Simulation summary

LDA (VWN) predicts that infinite-layer SrCuO2 (biaxially strained by -1.6% in the (001) plane) has a density of states within about 0.2 eV of the Fermi level of 0.170 states/eV per atom and a mean Fermi velocity of 6.971 10⁵ m/s.
WC gives tetragonal Ti3MnFe2 [P4/mmm] (pressure: 4 GPa) a density of states within about 0.2 eV of the Fermi level of 0.574 states/eV per atom, a spin polarisation near the Fermi level of -35.36 % and a largest spin moment on one atom of 0.529 μB.
TM gives orthorhombic BaSrMg4 [Imm2] a density of states within about 0.2 eV of the Fermi level of 0.883 states/eV per atom.
r²SCAN gives Sc2Mn3Fe [R-3m] a density of states within about 0.2 eV of the Fermi level of 0.867 states/eV per atom, a spin polarisation near the Fermi level of -23.85 % and a largest spin moment on one atom of 2.375 μB.
vdW-DF-cx gives trigonal Pd3AgCu2 [P-3m1] ([11-20], [0001] shear strain component = +3.6%) a density of states within about 0.2 eV of the Fermi level of 0.473 states/eV per atom.
MS0 gives L21 TiCu2Al (biaxially strained by -0.8% in the (001) plane) a density of states within about 0.2 eV of the Fermi level of 0.392 states/eV per atom, a mean Fermi velocity of 5.384 10⁵ m/s, an energy relative to the unstrained cell of 0.909 meV/atom and a mean in-plane stress, positive in tension of -0.956 GPa.
LDA predicts that LaTi2Si2C [P4/mmm] (on the lattice of LaV2Si2C) has a density of states within about 0.2 eV of the Fermi level of 0.401 states/eV per atom.
LAK gives HfTi2O [Cmmm] a density of states within about 0.2 eV of the Fermi level of 0.470 states/eV per atom and a mean Fermi velocity of 3.677 10⁵ m/s.
HSEsol predicts that rhombohedral BiSbAs2 [R3m] (+1% axial strain in the [1-100] direction) has a density of states within about 0.2 eV of the Fermi level of 0.097 states/eV per atom.
LDA gives W2VSi2 [P4/mbm] a density of states within about 0.2 eV of the Fermi level of 0.814 states/eV per atom.
r²SCAN predicts that hexagonal MoRu2 [P-6m2] has a density of states within about 0.2 eV of the Fermi level of 0.899 states/eV per atom, a Drude plasma energy (mean over directions) of 6.761 eV, a Drude plasma energy (in the basal plane) of 7.173 eV, a Drude plasma energy (along c) of 5.849 eV, a resistivity times mean free path, ρλ (mean over directions) of 6.087 10⁻¹⁶ Ω m² and a resistivity times mean free path, ρλ (in the basal plane) of 5.325 10⁻¹⁶ Ω m².
BEEF-vdW gives monoclinic Cu4ZnAl [C2/m] (biaxially strained by -1.5% in the (100) plane) a density of states within about 0.2 eV of the Fermi level of 0.274 states/eV per atom, an energy relative to the unstrained cell of 3.544 meV/atom and a mean in-plane stress, positive in tension of -2.567 GPa.